kesterite SnZnAg2Te4, +2.25% biaxial strain in the (001) plane, other dimensions held | evGW0@r2SCAN | theoretical band gap: 0.73 eV
Ba4PC in P2/m, No. 10 | DFT-LDA | theoretical band gap: 0.00 eV